| Formula | Space group | System | Theory | Formation energy [eV atom⁻¹] | measured |
|---|---|---|---|---|---|
| Rb₂WSe₄ | Pnma, orthorhombic | - | HSEsol | -0.9 | - |
| Cr3N2 | I4/mmm | no spin | DFT-PBE | -0.3 | - |
| Cs₂CaScI₆ | P6̄m2, hexagonal | - | DFT (r2SCAN) | -1.7 | - |
| BaMn₄GeSe₃ | Amm2, orthorhombic | - | DFT (r2SCAN) | -0.7 | - |
| Ba₅In₃ | I4/mcm, tetragonal | - | r2SCAN+rVV10 | -0.4 | - |
| Mn₉Be₅Si₁₃ | I4mm, tetragonal | - | DFT (r2SCAN) | -0.3 | - |
| Mn₃CrO₆ | Ia3̄, cubic | - | PBE0 | -2.0 | - |
| EuH₂S₂ | P2₁/m, monoclinic | - | r2SCAN+rVV10 | -1.1 | - |
| CaMn₂F₆ | C2/m, monoclinic | - | DFT (r2SCAN) | -3.3 | - |
| RbClO₄ | Pnna, orthorhombic | - | DFT (r2SCAN) | -0.7 | RbClO4 (Pnma): formation enthalpy -103.87 kcal/mol (298 K) |
| MnCr₂TeS₃ | Cm, monoclinic | - | DFT (r2SCAN) | -0.9 | - |
| RbPtPb3 | P63/mmc | - | r2SCAN+rVV10 | -0.2 | - |
| U2PtC2 | I4/mmm | - | DFT (r2SCAN) | -0.5 | - |
| CrF₂ | P2₁/c, monoclinic | - | HSE06+D3 | -2.8 | formation enthalpy -778 kJ/mol, or -2.688 eV/atom (298 K) |
| YSc2Fe6 | I41/amd | - | DFT (r2SCAN) | -0.1 | - |
| NiIr | I4₁/amd, tetragonal | - | DFT-PBE | 0.0 | - |
| Yb₅Pt₃ | P6₃/mcm, hexagonal | - | DFT (r2SCAN) | -1.1 | - |
| Li₂AgIn | F4̄3m, cubic | - | DFT-PBE | -0.3 | - |
| CePtSi | Pnma, orthorhombic | - | DFT (r2SCAN) | -1.2 | - |
| SrMg₂Al₂N₄ | Cm, monoclinic | - | DFT (r2SCAN) | -1.3 | - |
| Hf₃Ni₃Zn₃H₂ | P6̄2m, hexagonal | - | DFT (r2SCAN) | -0.4 | - |
| YCuS₂ | Pnma, orthorhombic | - | r2SCAN+rVV10 | -1.6 | - |
| SrPt₂Zn₃ | P6/mmm, hexagonal | - | DFT (r2SCAN) | -0.7 | - |
| BaThBr6 | Pmma | - | DFT (r2SCAN) | -2.1 | - |
| BaCu₄Sn₂ | R3̄m, rhombohedral | - | DFT (r2SCAN) | -0.2 | - |
| B₂O₂NH | C2, monoclinic | - | hybrid DFT (HSE06) | -1.7 | - |
| MgBeI4 | I41/a | - | r2SCAN+rVV10 | -0.9 | - |
| Co₄InSe₄ | Cmmm, orthorhombic | - | DFT (r2SCAN) | -0.2 | - |
| Cs₃La₂Cl₉ | P3̄m1, trigonal | - | r2SCAN+rVV10 | -2.6 | - |
| NiPtS₂ | P4₂/m, tetragonal | - | DFT-PBE | -0.4 | - |
| Ce₂Sn₅Bi | I4/mmm, tetragonal | - | DFT (r2SCAN) | -0.5 | - |
| GdHfTa₃C₅ | R3m, rhombohedral | - | DFT (r2SCAN) | -0.7 | - |